DFT results

r2SCAN+rVV10 predicts that a cubic La2O3(110)/cubic SrZrO3(110) stack has a work of separation of 1.64 J/m2, a smallest cross-interface atomic separation of 2.08 Å and an interfacial dipole of -1.52 eV. r2SCAN+rVV10 gives P213 CoSi(100) on Pbcn CaB2O4(101) a smallest cross-interface atomic separation of 1.77 Å and an interfacial dipole of 1.06 eV.